DFT results

Calculations on the point defect V_La× (next to 1 Ge and 5 Se) in tetragonal La₅GeSe₄ (I4/m, no. 87) (30-atom cell) with HISS yield a D(E) averaged from about 0.4 eV below to about 0.4 eV above EF of 0.314 states/eV per atom.
Calculations on a film with its surfaces parallel to the (11-20) planes of VTiC₂ (about 7 Å thick (on the ordered crystal's own axes), with Cr for the outermost V) with r2SCAN yield an electron work function of 4.03 eV.
Calculations on rhombohedral LuNaSe₂ (R-3m, no. 166) with HSE06 yield an average volume per atom of 24.8 Å³/atom.
With PBEsol, we obtain for Mn substituting for Pd (11-fold site) in Pd2Si (P31m) (1 in 18) a D(E) averaged from about 0.4 eV below to about 0.4 eV above EF of 0.235 states/eV per atom, a spin polarization near the Fermi level of -24.85 %, a total magnetization of the cell of 3.655 μB and a maximum site-projected spin moment of 3.546 μB.
Calculations on the point defect Ir_Pt× in cubic Pt₃Ir (Pm-3m, no. 221) (32-atom cell) with r2SCAN+SOC yield a D(E) averaged from about 0.4 eV below to about 0.4 eV above EF of 1.303 states/eV per atom.
With PBEsol, we obtain for the (100) surface of ErOs2Si2 (I4/mmm) (6.2 Å film) an electron work function of 4.41 eV.
Calculations on hexagonal Mn₆BGe₂ (P-62m, no. 189) with MACE-MPA-0 (machine-learned potential) yield an average volume per atom of 11.7 Å³/atom.
With rVV10, we obtain for an atomically thin sheet of trigonal SnB₂O₃F₂ (P31m, no. 157) (3 layers) a mean nearest-neighbor separation of 1.531 Å, a distance between the outermost atomic planes of 13.34 Å and an average interlayer spacing of 5.044 Å.
With HSE06, we obtain for MoNi7 (Fm-3m) a D(E) averaged from about 0.4 eV below to about 0.4 eV above EF of 0.438 states/eV per atom, a spin polarization near the Fermi level of 50.48 % and a maximum site-projected spin moment of 1.254 μB.
With SevenNet-0 (machine-learned potential), we obtain for Hf3Ir5 (Pbam) a formation energy from the elements of -0.89 eV per atom.
With LDA, we obtain for chalcopyrite Ga₀.₅Al₀.₅As (110) (10.0 Å film) an ionization potential (IP) of 5.23 eV.
Calculations on the point defect Rh_Ta× in tetragonal NiRh₂Ta (P4/mmm, no. 123) (32-atom cell, from the pure elements) with r2SCAN+rVV10 (remark: doubtful: it includes the strain energy of another functional's geometry) yield a formation energy E_f of 2.73 eV.
Calculations on a neutral La vacancy in LaAg6Al2 (P4/mmm) (36-atom cell) with PBEsol yield a D(E) averaged from about 0.4 eV below to about 0.4 eV above EF of 0.426 states/eV per atom.
Calculations on trigonal Al₂Zn₂MgCa (P-3m1, no. 164) with r2SCAN yield a lattice parameter a of 4.397 Å and a unit-cell parameter c of 7.104 Å.
Calculations on the point defect Sb_Ta in cubic Ta₄LaO₁₂ (Im-3m, no. 229) (1 in 8) with r2SCAN (remark: doubtful) yield a substitution energy of 5.75 eV.
Calculations on the point defect Al_In (site 1 of 7) in trigonal GaIn₇Se₅S₃ (P3m1, no. 156) (14.3% Al) with DD-r2SCANH yield a computed widest band gap in the vicinity of the Fermi level of 1.766 eV and a computed energy gap between occupied and unoccupied states of 1.766 eV.